Calculated properties

| compound | system | theory | remark | total energy referenced to the AbA BcB-stacked structure [meV per unit cell] | distance from the top atomic plane of the lower layer to the bottom atomic plane of the upper layer [Å] |
|---|---|---|---|---|---|
| a bilayer of WSSe (S-W-Se from the bottom) on WSSe (Se-W-S from the bottom) in AbA AbA stacking | at -4% biaxial strain, sites lettered from the bottom, anions in capitals | optB86b-vdW | not checked against measurements; sensitive to the choice of valence shells | 62.08 | 3.639 |
| bilayer of H-WSeTe (Se-W-Te from the bottom) in AbA CaC stacking | sites lettered from the bottom, anions in capitals | rev-vdW-DF2 | not checked against measurements; sensitive to the choice of valence shells | 8.62 | 3.348 |